## SiO2 on Si(001) under 1.5% biaxial compression, Si dangling bond (backed by three Si, a model of the Pb1 centre) near the interface, 1.0 Å from interface 1 on the Si side
HISS results
remark: one site in one model; the same calculation in HSE06 failed its lab check
effective correlation energy U (charge 0): 1.17 eV

## peroxide state of self-trapped holes (charge +2) in amorphous Ga-Zn oxide with cation ratio Ga:Zn = 5:1, in the few-Å vicinity of a VBM O atom, initially threefold coordinated (Ga 1.81 Å, Zn 1.88 Å, Zn 1.96 Å)
HSE06 (relaxed in HSE06) results
remark: a learned potential made the glass; not checked against measurements, and a related check on crystals missed; one site in one model
effective correlation energy U: 0.25 eV

## O interstitial near the amorphous HfO2/amorphous InGaZn4O7 interface, 2.8 Å into the amorphous InGaZn4O7 from interface 1, bonded to 1 In + 1 O + 1 Zn at charge +1, bonded to 1 Ga + 3 Zn at charge -2
TASK results
remark: one site in one model; the defect moves or rebonds away from this site; its depth differs with its charge; the same calculation in HSE06 missed its lab check
effective correlation energy U (charge 0): 0.63 eV
effective correlation energy U (charge -1): 0.11 eV

## O_i in a-In2O3, peroxo species when q = 0, r(O–In) = 2.23, 2.31, 2.49 Å and, for the partner atom, r(O′–In) = 2.16, 2.43 Å
DD-PBE0 results
remark: a learned potential made the glass; not checked against measurements, and a related check on crystals missed; a single hole may be bound too weakly; one site in one model
effective correlation energy U: -0.66 eV

## interstitial H near the interface of amorphous Al2O3 on amorphous InGa3Zn2O8, 1.9 Å into the amorphous Al2O3 from interface 1, bonded to 1 O at charge +1, bonded to 1 Ga at charge -1
HISS results
remark: one site in one model; the H stays a proton, with its electrons on the stack's own atoms; its depth differs with its charge; the same calculation in HSE06 missed its lab check
effective correlation energy U (charge 0): -0.86 eV

## H interstitial near the amorphous Al2O3/amorphous InGaZnO4 interface, 0.1 Å inside a-Al2O3 from interface 2, coordinated by 1 O (q = +1) or 1 Ga (q = -1)
HISS results
remark: one site in one model; the H stays a proton, with its electrons on the stack's own atoms; its depth differs with its charge; the same calculation in HSE06 missed its lab check
effective correlation energy U (charge 0): -2.66 eV

## O interstitial in an amorphous In-Ga mixed oxide (In:Ga = 1:2 by moles of metal), site forming a peroxide in charge state 0, one O bonded to Ga (1.95 Å) and In (2.25 Å), the other to Ga (1.97 Å) and In (2.30 Å)
r²SCAN results
remark: a learned potential made the glass; not checked against measurements, and a related check on crystals missed; a single hole may be bound too weakly; one site in one model; includes a lasting rearrangement of the glass; a lower form of another sort isn't counted
effective correlation energy U: -0.56 eV

## N_O in a-Ga2O3, at an O site with original Ga–O bond lengths of 1.82, 1.91 and 1.95 Å
HSE06 (relaxed in HSE06) results
remark: a learned potential made the glass; not checked against measurements, and a related check on crystals missed; one site in one model
effective correlation energy U: 0.38 eV

## an interstitial O2 molecule in amorphous In-Ga-Zn oxide (In:Ga:Zn = 2:1:3), mean over sites beside voids
HSE06 results
remark: a learned potential made the glass; not checked against measurements, and a related check on crystals missed
effective correlation energy U: 0.14 eV

## interstitial H at the interfaces of Si3N4 on both polar surfaces of Al0.25Ga0.75N, 1.4 Å into the amorphous Si3N4 from interface 1, the metal face, (0001), of Al0.25Ga0.75N against Si3N4, bonded to 1 N at charge +1, bonded to 1 Si at charge -1
HSE06 results
remark: one site in one model; the defect moves or rebonds away from this site; the H stays a proton, with its electrons on the stack's own atoms; this method missed its lab check
effective correlation energy U (charge 0): -1.73 eV

## interstitial oxygen in amorphous InGaZnO4 quenched at 3 K/ps, site forming a peroxide in charge state 0, one O bonded to Ga (1.92 Å) and In (2.22 Å), the other to Ga (1.94 Å) and In (2.14 Å)
HSE06 results
remark: a learned potential made the glass; not checked against measurements, and a related check on crystals missed; a single hole may be bound too weakly; one site in one model
effective correlation energy U: -0.71 eV

## Si DB (Si2O≡Si•) near the Si(001)/nitrided SiO2/HfO2 interface, interface 1 (SiO2 on the upper Si(001) face), 0.4 Å into the Si
r²SCAN results
remark: one site in one model; the same calculation in HSE06 failed its lab check
effective correlation energy U (charge 0): 0.84 eV

## a Si dangling bond (backed by two Si and one Ge) near the interface of HfO2/SiO2 on Si0.75Ge0.25(001) strained to Si, 0.5 Å into the Si0.75Ge0.25 from interface 1, the upper (001) face of Si0.75Ge0.25 against SiO2
TASK results
remark: one site in one model; the same calculation in HSE06 failed its lab check on Si and SiC
effective correlation energy U (charge 0): 0.76 eV

## interstitial O in amorphous In-Ga-Zn oxide (In:Ga:Zn = 1:4:1), at a site where it rests at charge 0 as a peroxide ion, with O bonded to Ga at 1.92 Å, Ga at 1.95 Å, and O bonded to Zn at 2.07 Å, In at 2.25 Å
HSE06 results
remark: a learned potential made the glass; not checked against measurements, and a related check on crystals missed; a single hole may be bound too weakly; one site in one model
effective correlation energy U: -0.37 eV

## O2 as a molecular interstitial in an amorphous oxide with cation composition In:Ga = 1:1, site bordering a void, geometry at charge 0: spin-triplet O2, one O without metal bonds, the other with d(O–In) = 2.44 Å
HSE06 results
remark: a learned potential made the glass; not checked against measurements, and a related check on crystals missed; one site in one model
effective correlation energy U: 0.61 eV

## near-interface oxygen vacancy in a-Al2O3/a-In3GaZn2O8, 3.2 Å from interface 1 in a-Al2O3, coordinated by 3 Al
TASK results
remark: one site in one model; not converged with the cell's size; a lower structure may be missing; the same calculation in HSE06 missed its lab check
effective correlation energy U (charge +1): -1.46 eV